First-principles data

Q: What does r²SCAN give for interstitial C at the coincidence interface of Si-terminated CoSi2(111) with Si-terminated 3C-SiC(111) (one solute atom per 1.10 nm², matched at 9:13 surface cells, rotated by 13.9°, SiC strained by 1.5% and 1.5%) (remark: not checked against measurements; an idealized interface, with no sites tried inside the SiC; it's nearly two separate defects in one place; on the faces it's nearly two separate defects; includes a transfer of charge that parted faces wouldn't have)?
A: The free-surface segregation energy from its most stable form, which pushes one Co off its site into an interstice, in bulk CoSi2 (negative if bound) (solute on the SiC fracture surface) is -1.67 eV.